Simulation summary

compound & symmetry & system & method & remark & result \\
\hline
Nb5MoSn2 & P-4m2 & vanadium at the Nb position (site 1 of 2), 20% V-doped & BEEF-vdW & - & density of states within about 0.4 eV of the Fermi level 1.105 states/eV per atom \\
In2Ga2PAs3 & Amm2 & - & CAM-B3LYP & - & computed widest gap near the Fermi level 3.063 eV; computed gap between filled and empty levels 3.063 eV \\
Ba3Hf2VO9 & P-3m1 & neutral O vacancy (next to 2 Hf), 30-atom cell & HSE06 & doubtful & density of states within about 0.4 eV of the Fermi level 0.129 states/eV per atom \\
In5PAs2Sb2 & Imm2 & (100) facet, d_slab = 6.6 Å & HSE06 & - & computed smallest direct gap 1.089 eV \\
CaPdPtAu4 & I-4m2 & - & r2SCAN-L & - & volume 19 Å³/atom \\
La18Ir3CoNi2 & P-1 & - & PBEsol & - & density of states within about 0.4 eV of the Fermi level 1.258 states/eV per atom; energy of mixing from La6IrCo and La6IrNi in the R-3 structure -0.064 meV/atom \\
AgAuCu2In8 & I4/mmm & - & PBEsol & - & formation energy -0.1 eV/atom \\
Cu3Au-type VPt3 & - & Hf at the Pt position (Hf_Pt), 1 of 24 replaced & PBEsol & - & density of states within about 0.4 eV of the Fermi level 1.027 states/eV per atom; spin polarisation near the Fermi level 60.50 %; net spin moment of the cell 12.93 μB; largest spin moment on one atom 1.563 μB \\
α-Co(dca)2 & - & Fe at the Co position (Fe_Co), 1 of 4 replaced & PBEsol & - & lattice constant a 6.623 Å; lattice constant b 6.631 Å; lattice constant c 7.003 Å; mean distance from the doped site to its 4 nearest neighbours 1.872 Å; change in volume per atom -2.212 % \\
SnGe2Si5 & Amm2 & C at the Sn position (C_Sn), 1 of 4 replaced & PBEsol & - & computed gap between filled and empty levels 0.191 eV \\
KAs & P212121 & neutral K vacancy defect (Vac_K) (5-fold site), 32-atom cell, K-rich growth conditions & LDA & doubtful: it includes the strain energy of another functional's geometry & formation energy 1.7 eV \\
Cs2PdH2 & Pnnm & (001) surface, 13.6 Å film & HSE06 & - & electron affinity 1.0 eV \\